Calculations on AuIn₃P₂Te₂ in P4̄m2 with N12 (remark: without LO-TO splitting) yield a highest Γ-point phonon frequency of 303 cm^-1.
Calculations on Hf₃SSe₉Zr₂ in P3m1 with rev-vdW-DF2 (remark: doubtful: the gap is so narrow that the bands may be inverted) yield a CBM effective mass of 0.43 m_0.
With DFT (PBEsol), we obtain for Cu₃GeMg₂ in P6₃/mmc a reflectance at 589 nm of 66.86 %, an index of refraction n for 589 nm light of 3.376, an optical constant k at λ = 589 nm of 4.648, an index of refraction n for 193 nm light of 0.836 and an optical constant k at λ = 193 nm of 1.907.
Calculations on C₁₂H₂₄MnN₆O₂S₄ in P2₁/c with optB88-vdW+U yield a theoretical energy gap of 3.47 eV.
Calculations on CaCl₆RbSb in P312 with MS2 yield a CBM effective mass of 1.36 m_0.
When unstrained CMo (NaCl type, Fm-3m) is measured, the band gap is 0 eV (a metal, no gap). With r2SCAN meta-GGA, we obtain for CMo in P6₃/mmc (keeping the MoN lattice) a theoretical energy gap of 0.00 eV.
Calculations on HfPt₂Se₈V in P2/m (without spin polarization) with r2SCAN+D3(BJ) yield a volume of 22.3 Å^3/atom.
Calculations on C₁₄H₉I in Pnma (pressure: 6 GPa) with rVV10 (remark: without LO-TO splitting) yield a highest Γ-point phonon frequency of 3172 cm^-1.
With r2SCAN meta-GGA, we obtain for Ge₂Ni₇V in I4/mmm a unit-cell parameter a of 3.563 angstrom, a cell length c of 19.32 angstrom, a ρ_calc of 8.219 g cm⁻³, a mean nearest-neighbour (NN) spacing of 2.388 angstrom, a minimum distance from Ni to its nearest neighbors of 2.350 angstrom and a longest Ni bond length in the first coordination shell of 2.520 angstrom.
Calculations on F₆PbRbRh in F4̄3m with DFT (PBEsol) (remark: without LO-TO splitting) yield a highest Γ-point phonon frequency of 548 cm^-1.
With r2SCAN meta-GGA, we obtain for In8Ga3 in C2/m (on the lattice of In8Sn3) a mean nearest-neighbour (NN) spacing of 3.194 angstrom and an average nearest-neighbor distance at the 12-coordinate Ga site of 3.347 angstrom.
With DFT (PBEsol), we obtain for BiIn₂O₆Y in P6̄m2 a ΔEf of -2.04 eV atom⁻¹.